First-principles data

Crystal, Space group, Method, Theoretical band gap [eV], lab value
MgScV2O6, P1, r²SCAN+U, 0.6, -
YPaSe4, P2/m, r²SCAN+rVV10, 1.4, -
Na2Tl4SCl4, P4/mnc, DD-r²SCANH with spin-orbit coupling, 2.3, -
Na2LiPS4, I-4, DFT-HSE06, 3.6, -
ArTlTaCl6, F-43m, DFT-HSE06, 3.8, -
CoS2O7, C2, r²SCAN+U, 3.8, -
Hg3Ni2Se2F6, P-3m1, DFT-r2SCAN, 2.0, -
YAuO2, R-3m, r²SCANh, 3.6, -
CaS2O3·6H2O, P-1, evGW0, 7.8, -
Cu2Sb-type MnZnSb, P4/nmm, DFT-PBE, 0.0, -
Ga2Te3, Cc, HSEsol, 1.3, "Ga2Te3 (sphalerite, F-43m): band gap 1.35 eV (298 K)"
CmCuPO, P4/nmm, DFT-r2SCAN, 0.0, -
Mg2CoH5 (magnesium cobalt hydride), I4mm, DD-r²SCANH, 1.2, "Mg2CoH5 (P4/nmm): band gap 2.0 eV (empty Mg p-states to valence band edge, X-ray absorption and emission)"
EuNi2As2, I4/mmm, DFT-PBE, 0.0, -
Cs2K2Au2O, I4/mmm, DFT-HSE06, 1.8, -
Rb3YF6, Fm-3m, DFT-r2SCAN, 6.7, -